Simulation summary

Crystal; System; Theory; Remark; Infrared intensity (per cell, field normal to the surface) [km/mol]
β-Si3N4(0001) (NH2: 6.0 nm⁻², NH: 6.0 nm⁻²); "band of the Si-N stretch of NH2 bonded to Si (mixed with the motion of the slab's own bonds; 3 modes per cell) at the reacting site before the step N-H* + Hf(NMe2)4 → N-Hf(NMe2)3* + HNMe2, cell area 1.5 nm²"; r2SCAN+rVV10; not checked against measurements; 62
otherwise H-covered Si(001)-2×1; band of the rock of SnH3 bonded to Ge (2 modes per cell) at the reacting site after the step SnH4(g) → SnH3* + H* (at the two atoms of one dimer (bare Ge and bare Ge)), 2.4 nm² cell; rev-vdW-DF2; "not checked against measurements; the product may have lower forms"; 2.0
amorphous SiO2 with 4.1 OH per nm²; band of the O-H stretch of weakly hydrogen-bonded OH bonded to Si (one mode per cell) at the reacting site before the step O-H* + O-Hf(NEtMe)3* → (O)2Hf(NEtMe)2* + HNEtMe (earlier: Hf(NEtMe)4 binds at O-H and loses NEtMe as HNEtMe), 1.5 nm² cell; rev-vdW-DF2; "not checked against measurements; one small patch, and a learned potential made the glass"; 5.6
otherwise bare Ge(001)-2×1; band of the bend of GeH bonded to three Ge (2 modes per cell) at the reacting site before the step I* + H* → HI(g) (at facing atoms of two dimer rows (Ge-I and Ge-H)), cell area 2.6 nm²; DFT (PBEsol); not checked against measurements; 0.0
hydroxylated α-Al2O3(0001), with 15.3 bridging OH per nm²; "band of the bend of OH bonded to two Al (the 2nd highest in wavenumber of 3 such; 2 modes per cell) at the reacting site before the step O-H* + SiMe2(NMe2)2 → O-SiMe2(NMe2)* + HNMe2, 1.4 nm² cell"; r2SCAN+rVV10; "not checked against measurements; less sure, as it couples to atoms that were held"; 4.6
HfO2(-111) (monoclinic, hydroxylated, terminal OH 2.3/nm², bridging OH 2.3/nm²); band of the antisymmetric deformation of CH3 bonded to C (2 modes per cell) at the reacting site after the step OH* + EtSH → SEt* + H2O, cell area 1.3 nm²; rev-vdW-DF2; "not checked against measurements; the product may have lower forms"; 5.6